Q: What does r²SCAN give for Ti$_{4}$MnRu$_{5}$ (P4/mmm)?
A: The average atomic basin volume of titanium from Bader analysis is 9.0 Å^3, the average atomic basin volume of manganese from Bader analysis is 11.0 Å^3 and the average atomic basin volume of ruthenium from Bader analysis is 19.2 Å^3.

Q: What does r²SCAN give for Zr2Mn3Sn (P63/mmc)?
A: The average atomic basin volume of zirconium from Bader analysis is 17.3 Å^3, the average atomic basin volume of manganese from Bader analysis is 17.1 Å^3 and the average atomic basin volume of tin from Bader analysis is 24.6 Å^3.

Task: estimate the r²SCAN result for YInSn$_{2}$ (P4/mmm).
Answer: average atomic basin volume of yttrium from Bader analysis 17.2 Å^3, average atomic basin volume of indium from Bader analysis 26.0 Å^3 and average atomic basin volume of tin from Bader analysis 29.4 Å^3

Task: estimate the r²SCAN result for VMoGaC (P$\bar{6}$m2).
Answer: average atomic basin volume of vanadium from Bader analysis 9.5 Å^3, average atomic basin volume of molybdenum from Bader analysis 13.6 Å^3, average atomic basin volume of gallium from Bader analysis 17.0 Å^3 and average atomic basin volume of carbon from Bader analysis 9.9 Å^3

Q: What does r2SCAN+rVV10 give for C$_{4}$H$_{14}$Br$_{4}$N$_{2}$Sn (P2$_{1}$/c)?
A: The average atomic basin volume of nitrogen from Bader analysis is 10.1 Å^3, the average atomic basin volume of hydrogen from Bader analysis is 6.1 Å^3, the average atomic basin volume of tin from Bader analysis is 13.7 Å^3, the average atomic basin volume of carbon from Bader analysis is 9.0 Å^3 and the average atomic basin volume of bromine from Bader analysis is 38.4 Å^3.

Q: What does r²SCAN give for U$_{2}$Rh$_{2}$Sn (P4/mbm)?
A: The average atomic basin volume of uranium from Bader analysis is 20.4 Å^3, the average atomic basin volume of rhodium from Bader analysis is 20.3 Å^3 and the average atomic basin volume of tin from Bader analysis is 24.0 Å^3.

Task: estimate the r²SCAN result for Rh$_{2}$SiSb (Pmc2$_{1}$).
Answer: average atomic basin volume of rhodium from Bader analysis 17.6 Å^3, average atomic basin volume of silicon from Bader analysis 12.6 Å^3 and average atomic basin volume of antimony from Bader analysis 18.3 Å^3

Task: estimate the r²SCAN result for LaMn$_{2}$Si$_{2}$B (P4/mmm).
Answer: average atomic basin volume of lanthanum from Bader analysis 20.4 Å^3, average atomic basin volume of manganese from Bader analysis 11.4 Å^3, average atomic basin volume of silicon from Bader analysis 19.8 Å^3 and average atomic basin volume of boron from Bader analysis 11.2 Å^3

Q: What does r²SCAN give for LaRuSn2 (Cmcm)?
A: The average atomic basin volume of lanthanum from Bader analysis is 24.1 Å^3, the average atomic basin volume of ruthenium from Bader analysis is 23.1 Å^3 and the average atomic basin volume of tin from Bader analysis is 26.5 Å^3.

Q: What does r²SCAN give for La$_{3}$Y$_{2}$Ge$_{3}$ (P6$_{3}$/mcm)?
A: The average atomic basin volume of lanthanum from Bader analysis is 27.7 Å^3, the average atomic basin volume of yttrium from Bader analysis is 18.4 Å^3 and the average atomic basin volume of germanium from Bader analysis is 35.0 Å^3.

Task: estimate the r2SCAN+rVV10 result for KLiSeCl$_{6}$ (P312).
Answer: average atomic basin volume of potassium from Bader analysis 21.7 Å^3, average atomic basin volume of lithium from Bader analysis 3.5 Å^3, average atomic basin volume of selenium from Bader analysis 13.5 Å^3 and average atomic basin volume of chlorine from Bader analysis 32.4 Å^3

Task: estimate the r²SCAN result for PbRh2(SeO3)4 (P1).
Answer: average atomic basin volume of lead from Bader analysis 22.1 Å^3, average atomic basin volume of rhodium from Bader analysis 12.0 Å^3, average atomic basin volume of selenium from Bader analysis 15.0 Å^3 and average atomic basin volume of oxygen from Bader analysis 13.4 Å^3

Q: What does r²SCAN give for La$_{14}$Ru$_{3}$Pt$_{6}$ (P3m1)?
A: The average atomic basin volume of lanthanum from Bader analysis is 25.4 Å^3, the average atomic basin volume of ruthenium from Bader analysis is 31.5 Å^3 and the average atomic basin volume of platinum from Bader analysis is 34.9 Å^3.

Q: What does r²SCAN give for LiCe$_{3}$S$_{4}$ (Pm$\bar{3}$m)?
A: The average atomic basin volume of lithium from Bader analysis is 4.3 Å^3, the average atomic basin volume of cerium from Bader analysis is 21.0 Å^3 and the average atomic basin volume of sulfur from Bader analysis is 30.7 Å^3.

Q: What does r²SCAN give for Pb$_{2}$(IO$_{3}$)(PO$_{4}$) (P2$_{1}$/c)?
A: The average atomic basin volume of lead from Bader analysis is 21.7 Å^3, the average atomic basin volume of phosphorus from Bader analysis is 2.8 Å^3, the average atomic basin volume of iodine from Bader analysis is 15.3 Å^3 and the average atomic basin volume of oxygen from Bader analysis is 14.9 Å^3.

Q: What does r²SCAN give for Ag$_{2}$HfS$_{3}$ (Cmce)?
A: The average atomic basin volume of silver from Bader analysis is 18.8 Å^3, the average atomic basin volume of hafnium from Bader analysis is 12.4 Å^3 and the average atomic basin volume of sulfur from Bader analysis is 24.0 Å^3.

Task: estimate the r2SCAN+rVV10 result for C$_{6}$H$_{13}$O$_{3}$PSe (Cc).
Answer: average atomic basin volume of carbon from Bader analysis 8.8 Å^3, average atomic basin volume of hydrogen from Bader analysis 6.7 Å^3, average atomic basin volume of phosphorus from Bader analysis 5.3 Å^3, average atomic basin volume of oxygen from Bader analysis 16.2 Å^3 and average atomic basin volume of selenium from Bader analysis 33.8 Å^3

Q: What does r2SCAN+rVV10 give for La4CBi2 (P21/m)?
A: The average atomic basin volume of lanthanum from Bader analysis is 28.0 Å^3, the average atomic basin volume of carbon from Bader analysis is 19.4 Å^3 and the average atomic basin volume of bismuth from Bader analysis is 48.1 Å^3.

Task: estimate the r2SCAN+U result for Ag2CuPdF6 (P21/c).
Answer: average atomic basin volume of silver from Bader analysis 18.4 Å^3, average atomic basin volume of copper from Bader analysis 8.7 Å^3, average atomic basin volume of palladium from Bader analysis 14.0 Å^3 and average atomic basin volume of fluorine from Bader analysis 12.1 Å^3

Q: What does r2SCAN+rVV10 give for K$_{3}$Sr$_{3}$AlP$_{4}$ (P6$_{3}$mc)?
A: The average atomic basin volume of potassium from Bader analysis is 23.3 Å^3, the average atomic basin volume of strontium from Bader analysis is 21.0 Å^3, the average atomic basin volume of aluminum from Bader analysis is 6.6 Å^3 and the average atomic basin volume of phosphorus from Bader analysis is 42.8 Å^3.

Q: What does r²SCAN give for LaMgAuIn (F$\bar{4}$3m)?
A: The average atomic basin volume of lanthanum from Bader analysis is 22.4 Å^3, the average atomic basin volume of magnesium from Bader analysis is 8.1 Å^3, the average atomic basin volume of gold from Bader analysis is 34.0 Å^3 and the average atomic basin volume of indium from Bader analysis is 33.7 Å^3.

Q: What does r²SCAN give for SrV$_{4}$S$_{7}$ (P2$_{1}$/c)?
A: The average atomic basin volume of strontium from Bader analysis is 20.3 Å^3, the average atomic basin volume of vanadium from Bader analysis is 9.5 Å^3 and the average atomic basin volume of sulfur from Bader analysis is 24.2 Å^3.

Task: estimate the r²SCAN result for KNaLaNbO$_{5}$ (P4/nmm).
Answer: average atomic basin volume of potassium from Bader analysis 20.4 Å^3, average atomic basin volume of sodium from Bader analysis 8.3 Å^3, average atomic basin volume of lanthanum from Bader analysis 17.9 Å^3, average atomic basin volume of niobium from Bader analysis 10.4 Å^3 and average atomic basin volume of oxygen from Bader analysis 16.4 Å^3

Task: estimate the r²SCAN result for NaGa(SO$_{4}$)$_{2}$ (C2/m).
Answer: average atomic basin volume of sodium from Bader analysis 9.0 Å^3, average atomic basin volume of gallium from Bader analysis 6.7 Å^3, average atomic basin volume of sulfur from Bader analysis 3.5 Å^3 and average atomic basin volume of oxygen from Bader analysis 14.9 Å^3